Simulation summary

Task: estimate the mBJ result for PZT 50/50 [P4/mmm] (remark: doubtful).
Answer: CBM effective mass 0.98 m₀

Q: What does optB88-vdW give for CdZnGa4O8 [F-43m]?
A: The CBM effective mass is 0.20 m₀.

Task: estimate the TPSS result for Li3AgC2O6 [C2/m] (at 12 GPa).
Answer: CBM effective mass 0.94 m₀

Q: What does DFT-PBE give for CsLiZnF4 [P4/mmm] (at 8 GPa)?
A: The CBM effective mass is 0.55 m₀.

Q: What does rSCAN give for rock-salt NaBr [Fm-3m] (at 1.5 GPa)?
A: The CBM effective mass is 0.31 m₀.

Q: What does DFT-r2SCAN give for InSc3O6 [Pm] (at 8 GPa)?
A: The CBM effective mass is 0.54 m₀.

Q: What does DFT-r2SCAN give for K2BiNbO6 [Fm-3m]?
A: The CBM effective mass is 0.24 m₀.

Task: estimate the vdW-DF-cx result for CdSnO3 [R32].
Answer: CBM effective mass 0.14 m₀

Task: estimate the DFT-r2SCAN result for SnSi2 [Imm2] (+2.25% shear strain between [010] and [001]) (remark: doubtful: the k-points may have missed a band edge, or a crossing of bands).
Answer: CBM effective mass 0.23 m₀

Task: estimate the optB88-vdW result for CdMg5Te6 [C2] (+2% uniaxial strain along [010]).
Answer: CBM effective mass 0.38 m₀

Task: estimate the DFT-r2SCAN result for tetragonal tungstic oxide [P4/ncc] (+2.4% biaxial strain in the (001) plane) (remark: doubtful).
Answer: CBM effective mass 0.27 m₀
In experiments on unstrained WO3 (P21/c), the electron mass is 0.9 m_e (298 K, approximate value).

Task: estimate the DFT-PBEsol result for InScS3 [P63/mmc].
Answer: CBM effective mass 1.06 m₀